Simulation summary

H3PO4-mediated Si–N bond cleavage in the Si(NH2)2(OH)-NHSiH3 cluster model of SiN_x in water, microsolvated with 1 extra H2O, 1 mol·L⁻¹ etchant, associative (via adduct) by B3LYP-D4/C-PCM (remark: this method missed its lab check; probably overstates the barrier, as another protonated group would leave first; ωB97M-V's Si-N barriers are far below those from measured etch rates) → Gibbs energy rise at 25 °C (between the two points that set ωB97M-V's barrier) 39.4 kJ/mol
amorphous Al2O3 with 7.2 F per nm², etch step *AlF2 + *O + HF(g) + HF(g) → *AlF2-F + *O-H + HF(g) (HF splitting its H-F bond over AlF2 and O, with a second HF as the proton's relay), at a site with one Al that starts bonded to F at 1.65, F at 1.72, O at 1.79 and O at 1.82 Å, 1.11 nm² cell by RPBE//r2SCAN+rVV10 (remark: not checked against measurements; a better way to the gas may need less; a higher saddle may lie on the way; a lower path may exist; one patch of a glass that a learned potential made; one site of one small amorphous model; the barrier may be largely the molecule's release from another site; the surface is metastable, as it has a lower form) → overall barrier (largest rise from any state to a later one, desorption included) 1.43 eV